First-principles data

We ran HISS on a neutral W vacancy (Vac_W) (16-fold site) in rhombohedral V₉W₄ (R-3m, #166) (52 atoms per supercell) and found that its density of states within about 0.4 eV of the Fermi level is 0.499 states/eV per atom.